| Compound | Space group | System | Theory | Remark | Result |
|---|---|---|---|---|---|
| β-gallia | - | interstitial tin diffusion, net charge +4 | RPA+ on HSE06's orbitals | r2SCAN's barrier changed by +0.36 eV from the smaller supercell to the larger, so it may not be converged in the cell's size; In r2SCAN a form with the displaced host atom further from the guest, or the host further rearranged, lies up to 0.5 eV below the lowest compact form; r2SCAN's value in the smaller cell, where this and the later corrections are taken, differs from the larger cell's by 0.36 eV; this method missed its lab check | migration barrier (along [0 0 1]) 1.12 eV |
| manganese tin sulfide MnSnS4 | P2/m | - | r2SCAN+rVV10 | - | net magnetic moment 0.00 μB/atom |
| Na3BiO(OH)4·2H2O | P-1 | - | HSE06 | - | calculated layer band gap 4.76 eV |
| ordered Mg0.75Hg0.25S (110) | P-43m | terminated by Mg2S2 over MgHgS2, from the bulk band edges | r²SCAN | - | electron affinity 4.03 eV |
| barium tetragermanate (10-11) | P321 | terminated by half a plane of O over Ge | r²SCAN | - | work function 6.52 eV |
| HfNiGa | P-62m | (11-20) surface, ending in half a plane of Ga over 2 Ga and, on the other side, ending in half a plane of Ga over 2 Hf | r²SCAN | - | mean surface energy 2.32 J/m²; mean tensile surface stress averaged over directions 1.3 N/m |
| Sr3AlSb3 | Cmce | interstitial Sr | r2SCAN+rVV10 with HSE06 band edges | further charges may be stable | transition level above valence band (+2/+1) 0.86 eV; transition level below conduction band (+2/+1) 0.16 eV |
| ordered BeTe0.5Se0.5 | I-42d | Ni_{Be}, defect formation energy minimized over growth conditions | r2SCAN with HSE06 band edges | - | formation energy with Fermi level at valence band top (charge +1) 0.69 eV; formation energy with Fermi level at valence band top (charge 0) 0.88 eV; formation energy with Fermi level at valence band top (charge -1) 2.61 eV; formation energy with Fermi level at valence band top (charge -2) 5.73 eV |